Q: What does r2SCAN give for crystalline GaAlAs₂ (P-4m2) with 6.8×10²⁰ cm⁻³ of Zn impurities at 6.25% Ga-site occupancy (long-range-ordered alloy, regularly spaced neutral dopants, constrained to the pristine r2SCAN cell, no SO coupling) (remark: the same calculation in HSE06 missed its lab check)?
A: The calculated doped-minus-undoped band gap difference using the host-like band edges is -0.004 eV.

Task: estimate the PBE0-D3(BJ)//ωB97X-D3(BJ) result for the pre-reaction complex of the gas-phase protolysis RuClF(CO)₃ + HF → RuF₂(CO)₃ + HCl (spin multiplicity 1) (remark: not checked against measurements).
Answer: relative enthalpy ΔH at 298 K (isolated reactants taken as zero) -80.5 kJ/mol

Q: What does r²SCAN ΔSCF give for a Ga atom (neighbours O at 1.86, 1.89, 2.02 and 2.21 Å; H at 1.59 Å; nearest metal Ga at 2.84 Å; 1.59 Å from the defect) at an O vacancy holding two H (charge 0; as two H on metals; the missing O was bonded to 2 Ga and 1 Zn; nearest metals Ga at 1.8 Å, Ga at 2.1 Å, Zn at 2.1 Å, Ga at 3.5 Å and Zn at 3.7 Å) in amorphous Ga-Zn-O with Ga:Zn = 1:1 (remark: not checked against measurements; a learned potential made the glass)?
A: The Ga 2p core-level binding energy shift relative to the Ga average in the defect-free film is 0.28 eV.

Q: What does HSE06 give for interstitial Ta in wurtzite AlN (space group P63mc) (with the pure elements as reservoirs) (remark: a lower state may be missing; a hybrid suits this metal reservoir poorly; not checked against measurements)?
A: The E_f(q = -2, EF = E_VBM) is 22.33 eV.